DFT results

1. Hg2CdTe2S (space group Imm2): r²SCAN+rVV10 volume 31.3 Å³/atom
2. potassium lithium telluride (KLiTe2) (space group I-4m2): r²SCAN+rVV10 formation energy -0.87 eV/atom